[RPBE on r2SCAN geometries] Pd-site Sb in amorphous Pd80Si20, average over sites (remark: the same calculation in r2SCAN missed its lab check; a learned potential made the glass; some hops differ from the host atom's; sites were chosen for an easy hop of the host's atom): vacancy-hop activation energy relative to Pd self-diffusion (migration barrier difference minus binding energy) = -0.30 eV
[PBEsol on r2SCAN geometries] Bi on Pd's site in amorphous Pd80Si20, mean over sites (remark: the same calculation in r2SCAN missed its lab check; a learned potential made the glass; some hops differ from the host atom's; sites were chosen for an easy hop of the host's atom): vacancy-hop activation energy relative to Pd self-diffusion (migration barrier difference minus binding energy) = -0.50 eV